the study of a defect (r2SCAN, against HSE06's band edges, with one trapped carrier's self-interaction removed) gives lithium at the zinc position (LiZn) in tetragonal MgZn4TeO8 (P43212) a formation energy of the dopant with the Fermi level at midgap of 0.85 eV.